Simulation summary

According to DFT (PBEsol), Cu<sub>3</sub>ScGa<sub>2</sub>O<sub>6</sub> (C2/m, No. 12) has a static relative permittivity of 12.4.

At the DFT (PBEsol) level, Sc<sub>2</sub>GaAlN<sub>4</sub> (R3m, No. 160) shows a static relative permittivity of 44.2.

At the DFT (PBEsol) level, Na<sub>5</sub>LiS<sub>3</sub> (Imm2, No. 44) shows a static relative permittivity of 8.3.

According to DFT (PBEsol), B3 BeTe (P = 2 GPa) has a static relative permittivity of 8.6.